Computed values

- amorphous InGaZnO₄ generated with a cooling rate of 270 K/ps, In atom (with a share of the trapped electrons; neighbours O at 2.10, 2.16 and 2.25 Å; nearest metal In at 2.81 Å; 2.71 Å from the defect) at interstitial H (charge -1; as a hydroxyl; nearest metals Zn at 2.4 Å, Zn at 2.5 Å, In at 2.7 Å, In at 2.8 Å and Ga at 3.2 Å): HSE06 on r2SCAN geometries (remark: such values missed their lab check, which had only other elements; a learned potential made the glass; metals trap two of the electrons, and in HSE06 such forms are almost never as stable as charge +1) ¹¹⁵In nuclear quadrupole coupling constant (C_Q) -393 MHz, asymmetry η_Q of the quadrupole coupling tensor 0.62